{"compound": "amorphous SiO2 with 4.1 Si-CH3 per nm²", "system": "surface O atom (bonded to 2 Si; 2.8 Å below the adsorbate-free surface's top heavy atom) beside reacted Cl2 (split into CH3Cl (with CH3 from the slab, with no bond to the surface) and Cl (on Si)), coverage 0.69 per nm²", "method": "r2SCAN+rVV10", "remark": "one small patch, and a learned potential made the glass; other products may be lower", "bond distance R(O–Si) [Å]": 1.61}